{"compound": "Hf2Si", "space_group": "I4/mcm", "system": "-1% uniaxial strain along [110]", "method": "DFT (r2SCAN)", "average transverse strain [%]": 0.227}